First-principles data

[EV93] monoclinic Sr3Ba3SSe3Te2 in Cm, no. 8: harmonic average of the effective mass of holes over crystal directions = 0.558 m_e
[MS1] BaSr3Li3AgAs4 in Cm: harmonic average of the effective mass of holes over crystal directions = 0.293 m_e
[r2SCAN+rVV10] MoGaOCl4 in C2: harmonic average of the effective mass of holes over crystal directions = 1.090 m_e, highest spin moment of any atom = 0.456 Bohr magnetons
[HLE16] Ca2TaNbO7 in Cm (remark: doubtful): harmonic average of the effective mass of holes over crystal directions = 2.288 m_e
[r2SCAN meta-GGA] monoclinic Ca3MgPBiI2 in Pm, no. 6: harmonic average of the effective mass of holes over crystal directions = 0.470 m_e
[HISS] Cu2CdSnTeS3 in Cm: harmonic average of the effective mass of holes over crystal directions = 0.395 m_e, enthalpy of mixing ΔH_mix from the I-42m end members Cu2CdSnTe4 and Cu2CdSnS4 = 30.20 meV per atom
[SOGGA] KLiZnTe2 in I-4m2 (remark: doubtful): harmonic average of the effective mass of holes over crystal directions = 0.610 m_e
[SOGGA] cubic LaBa2AsO6 in Fm-3m, no. 225 (remark: doubtful): harmonic average of the effective mass of holes over crystal directions = 1.646 m_e
[r2SCAN meta-GGA] rhombohedral Mg4S3O5 in R3, no. 146: harmonic average of the effective mass of holes over crystal directions = 1.972 m_e, frequency of the highest optical mode at Γ in the computed cell = 768.5 1/cm, enthalpy of mixing ΔH_mix from the Pa-3 end members MgO2 and MgS2 = 45.82 meV per atom
[vdW-DF3-opt1] Ga2CO in I-42d: harmonic average of the effective mass of holes over crystal directions = 0.906 m_e
[AK13] Cd3Zn4Se7 in R3m: harmonic average of the effective mass of holes over crystal directions = 0.563 m_e
[TM] rhombohedral InScS2 in R-3m, no. 166: harmonic average of the effective mass of holes over crystal directions = 0.277 m_e
[r2SCAN meta-GGA] rhombohedral Mg3Cd2S3Se2 in R3m, no. 160: harmonic average of the effective mass of holes over crystal directions = 0.518 m_e
[TM] trigonal GeGaAsS in P3m1, no. 156: harmonic average of the effective mass of holes over crystal directions = 0.354 m_e
[MS1] SrCaMg4P2As2 in Cm: harmonic average of the effective mass of holes over crystal directions = 0.351 m_e, enthalpy of mixing ΔH_mix from the P3m1 end members CaMg2PAs and SrMg2PAs = 5.017 meV per atom
[r2SCAN meta-GGA] RbNa2P in Fm-3m: harmonic average of the effective mass of holes over crystal directions = 0.393 m_e